Computed values

* Ru_3/ML-MoTe<sub>2</sub> (ML = monolayer), without surface reaction: DFT-PBEsol (remark: the same calculation in r2SCAN+rVV10 missed its lab check; rests on an intact structure that is metastable against reacting with the surface; the flat form isn't level) ΔE(upright or heaped − flat-lying) -0.06 eV
* a 2-atom Sb cluster on Si(100)-(2×1), with one H on each dimer atom, unreacted with the surface: rev-vdW-DF2 (remark: the same calculation in r2SCAN+rVV10 missed its lab check; rests on an intact structure that is metastable against reacting with the surface) ΔE(upright or heaped − flat-lying) -0.01 eV
* Pt_5 cluster on the clean RuO<sub>2</sub>(110) surface, without surface reaction: DFT-PBEsol (remark: the same calculation in r2SCAN+rVV10 missed its lab check; the slab's magnetism may be an artefact) ΔE(upright or heaped − flat-lying) -0.81 eV
* Mn cluster with 6 atoms on Mo(110), without surface reaction: DFT-PBEsol (remark: the same calculation in r2SCAN+rVV10 missed its lab check) ΔE(upright or heaped − flat-lying) 1.07 eV
* Zn_5/1T-SnS<sub>2</sub> (monolayer), without surface reaction: r²SCAN+rVV10 (remark: this method missed its lab check; rests on an intact structure that is metastable against reacting with the surface; the flat form isn't level) ΔE(upright or heaped − flat-lying) -0.02 eV
* Al_4 on OH-covered monoclinic HfO<sub>2</sub>(-111) (terminal OH: 2.3 nm⁻², bridging OH: 2.3 nm⁻²), without surface reaction: DFT-PBEsol (remark: the same calculation in r2SCAN+rVV10 missed its lab check; the flat form isn't level) ΔE(upright or heaped − flat-lying) -0.03 eV
* Mg cluster with 4 atoms on Ag(111), without surface reaction: r²SCAN+rVV10 (remark: this method missed its lab check) ΔE(upright or heaped − flat-lying) 0.81 eV
* Au_4 on F-terminated TiN(111), F filling every site of the next N layer, without surface reaction: RPBE (remark: the same calculation in r2SCAN+rVV10 missed its lab check; a larger cell may hold a lower, longer shape; rests on an intact structure that is metastable against reacting with the surface; an idealized termination) ΔE(upright or heaped − flat-lying) -0.09 eV
* Nb_5 cluster on the clean TaC(100) surface, without surface reaction: r²SCAN+rVV10 (remark: this method missed its lab check) ΔE(upright or heaped − flat-lying) -0.01 eV
* Nb cluster with 6 atoms on Pt(111), without surface reaction: RPBE (remark: the same calculation in r2SCAN+rVV10 missed its lab check) ΔE(upright or heaped − flat-lying) 0.44 eV
* a 6-atom Zn cluster on monolayer MoS2, unreacted with the surface: HSE06+D3(BJ)//r²SCAN+rVV10 (remark: the same calculation in r2SCAN+rVV10 missed its lab check; a larger cell may hold a lower, longer shape) ΔE(upright or heaped − flat-lying) 0.42 eV
* a 4-atom Fe cluster on α-cristobalite SiO2(101) with 2.4 OSiMe3 and 2.4 OH per nm², unreacted with the surface: DFT-PBEsol (remark: the same calculation in r2SCAN+rVV10 missed its lab check; may include a change of the surface itself; an atom lies within the surface; a lower flat form between the capping groups may have been missed; rests on an intact structure that is metastable against reacting with the surface; the flat form isn't level) ΔE(upright or heaped − flat-lying) -2.30 eV
* Bi_4/1T-PtSe<sub>2</sub> (monolayer), without surface reaction: r²SCAN+rVV10 (remark: this method missed its lab check) ΔE(upright or heaped − flat-lying) -1.36 eV
* Bi_6/ML-WS<sub>2</sub> (ML = monolayer), without surface reaction: rev-vdW-DF2 (remark: the same calculation in r2SCAN+rVV10 missed its lab check) ΔE(upright or heaped − flat-lying) -1.91 eV
* Mg_4/1T-HfS<sub>2</sub> (monolayer), without surface reaction: r²SCAN+rVV10 (remark: this method missed its lab check; the flat form isn't level) ΔE(upright or heaped − flat-lying) -0.21 eV
* Ag_4/ML-MoSe<sub>2</sub> (ML = monolayer), without surface reaction: HSE06+D3(BJ)//r²SCAN+rVV10 (remark: the same calculation in r2SCAN+rVV10 missed its lab check) ΔE(upright or heaped − flat-lying) -0.09 eV